HSE06 ΔSCF on r²SCAN+rVV10 geometries run on a-Al₂O₃ (7.2 OH/nm²), O atom (in a molecule with no bond to the surface; bonded to C; accepting an H bond from O) of intact adsorbed CF3COOH, coverage 0.90 per nm² (remark: its lab check passed, but had no case like this; one small patch, and a learned potential made the glass; the surface is metastable, as it has a lower form; at best metastable, as a reacted form is lower) finished: O 1s XPS peak position on a binding-energy scale zeroed at the adsorbate-free surface's vacuum level and calibrated with one measured line = 537.72 eV, O 1s core-level shift with respect to the substrate line = 1.73 eV
PBEsol ΔSCF on r²SCAN+rVV10 geometries run on amorphous SiO2 with 4.1 OH per nm², O atom (in a molecule with no bond to the surface; bonded to H and C; donating an H bond to O) of intact adsorbed acetic acid, coverage 0.69 per nm² (remark: its lab check passed, but had no case like this; one small patch, and a learned potential made the glass; the surface is metastable, as it has a lower form) finished: O 1s XPS peak position on a binding-energy scale zeroed at the adsorbate-free surface's vacuum level and calibrated with one measured line = 539.62 eV, O 1s core-level shift with respect to the substrate line = 1.46 eV
HSE06 ΔSCF on r²SCAN+rVV10 geometries run on hydroxylated monoclinic HfO₂(1̄11) surface (2.3 terminal OH/nm², 2.3 bridging OH/nm²), O atom (bonded to C and Si, and to Hf of the surface) of intact adsorbed SiMe3(OEt), coverage 0.76 per nm² (remark: its lab check passed, but had no case like this) finished: O 1s XPS peak position on a binding-energy scale zeroed at the adsorbate-free surface's vacuum level and calibrated with one measured line = 537.74 eV, O 1s core-level shift with respect to the substrate line = 2.55 eV